DFT results

formula	symmetry	method	remark	magnetization M [Bohr magnetons per atom]
Mn3Co3Ge2P	P-62m	r2SCAN meta-GGA	-	1.3
Ti3Nb9AlSb3	R3	r2SCAN+rVV10	-	0.0
tetragonal Rb$_4$Bi$_4$O$_{11}$F	I4/mmm	r2SCAN+rVV10	-	0.0
trigonal aluminum zirconium nitride Al$_2$Zr$_5$N$_7$	P3m1	r2SCAN meta-GGA	-	0.0
monoclinic ruthenium gallium phosphide Ru$_2$GaP	P2$_1$	DFT-LDA	-	0.0
Hf3Ta4Mo4Re	R3m	r2SCAN meta-GGA	-	0.0
monoclinic thallium indium tin telluride Tl$_4$In$_8$Sn$_3$Te$_{19}$	C2	r2SCAN+rVV10	-	0.0
LiNi12O13	C2/m	r2SCAN meta-GGA	-	0.0
triclinic Sb$_3$O$_3$(BO$_3$)	P$\bar{1}$	HSE06 hybrid DFT	-	0.0
rhombohedral HoAl$_3$ intermetallic	R$\bar{3}$m	r2SCAN meta-GGA	4f moments left out	0.0
Cu3Mg2SbO6	R-3c	HSE06 hybrid DFT	-	0.0
orthorhombic calcium copper oxide CaCuO$_2$	Cmcm	r2SCAN+U	-	0.0